Q: What does r2SCAN+U give for Fe2 O6 Rb3 (Pm)?
A: The density is 3.84 g/cm3 and the ΔE vs. competing phases is 67 meV per atom.

Task: estimate the r²SCAN result for Be3 Ge4 Sc4 (C2/m).
Answer: atomic volume 16.0 Å^3/atom

Task: estimate the BEEF-vdW result for Mo2CH (R-3m) (compare: mixture).
Answer: formation energy calculated with the BEEF-vdW functional -0.054 eV atom⁻¹, σ(ΔE_f) over the BEEF-vdW ensemble 0.108 eV atom⁻¹, ensemble error estimate for the energy with respect to the mixture of competing phases 46 meV per atom and fraction of the ensemble in which it is lower in energy than the mixture of competing phases 4 %

Q: What does r²SCAN give for Cu1 Fe2 O4 (Cm)?
A: The atomic volume is 10.5 Å^3/atom.